Calculated properties

HSE06 gives Cd5HgS3Te3 (Cm, No. 8) a minimum distance from Hg to its nearest neighbors of 2.617 Å and a longest Hg bond length in the first coordination shell of 2.784 Å.